Simulation summary

Task: estimate the DFT (r2SCAN) result for neutral P on the Fe site in zuktamrurite (FeP2) (P-rich environment, 24 atoms per supercell).
Answer: formation energy 2.49 eV

Q: What does optB88-vdW give for a neutral In vacancy (site 2 of 2) in In2Al2BAs5 (P1, #1) (relative to the pure elements, supercell of 30 atoms) (remark: doubtful: it includes the strain energy of another functional's geometry)?
A: The formation energy is 1.98 eV.